[r²SCAN+rVV10] clean Si(111)-2x2, adatom model, reaction Si4H10(g) → Si2H5* + Si2H5* (dissociative adsorption; Si2H5 goes to the Si rest atom and Si2H5 to the Si adatom) at an adatom and the nearest rest atom (bare Si and bare Si), 1.54 nm² cell: d_Si–Si in the final state (FS), shorter of two bonds formed = 2.35 angstrom, bond length r(Si–Si) in the reaction product (longer of two bonds created) = 2.35 angstrom